Simulation summary

When 2-atom Ru cluster on clean Si(100), p(2×2) asymmetric-dimer reconstruction (most stable structure found, including reactions with the surface) is calculated with HSE06+D3(BJ)//r2SCAN+rVV10 (remark: the same calculation in r2SCAN+rVV10 missed its lab check; it reacts with the surface, and a lower structure may well be missing; the program warned about an electronic state), the island binding energy per atom with respect to well-separated adatoms (> 0 if bound) is 0.71 eV and the cluster binding energy per atom with respect to atoms in vacuum (> 0 if bound) is 4.97 eV. When Cu3 on F-terminated α-Al$_2$O$_3$(0001) (bridging F density 15.3 nm⁻²) (lowest total energy among the structures sampled, no cluster-surface reaction) is calculated with rev-vdW-DF2 (remark: the same calculation in r2SCAN+rVV10 missed its lab check), the island binding energy per atom with respect to well-separated adatoms (> 0 if bound) is 1.20 eV, the energy to remove one atom from the cluster as an isolated adatom is 1.37 eV, the E$_f$/atom, referenced to the bulk metal is 2.29 eV and the cluster binding energy per atom with respect to atoms in vacuum (> 0 if bound) is 1.30 eV. When Ag_4 cluster on uncovered β-Si$_3$N$_4$(0001) (lowest total energy among the structures sampled, no cluster-surface reaction) is calculated with r2SCAN+rVV10 (remark: this method missed its lab check; the surface is metastable, as it has a lower form), the island binding energy per atom with respect to well-separated adatoms (> 0 if bound) is 0.17 eV, the energy to remove one atom from the cluster as an isolated adatom is 0.27 eV, the E$_f$/atom, referenced to the bulk metal is 0.49 eV, the cluster binding energy per atom with respect to atoms in vacuum (> 0 if bound) is 2.68 eV and the energy to split into supported clusters of 2 and 2 atoms is 0.38 eV. When Ru ad-cluster of 5 atoms on Rh(111) (lowest total energy among the structures sampled, no cluster-surface reaction) is calculated with RPBE (remark: the same calculation in r2SCAN+rVV10 missed its lab check), the island binding energy per atom with respect to well-separated adatoms (> 0 if bound) is 0.80 eV, the energy to remove one atom from the cluster as an isolated adatom is 0.91 eV, the E$_f$/atom, referenced to the bulk metal is 1.20 eV, the cluster binding energy per atom with respect to atoms in vacuum (> 0 if bound) is 4.78 eV and the energy to split into supported clusters of 3 and 2 atoms is 1.46 eV.